Calculated properties

compound	space group	method	remark	length of lattice vector c [angstrom]
AuS2Cl	C222_1	HSE06+D3	doubtful: two programs disagree under rev-vdW-DF2	4.492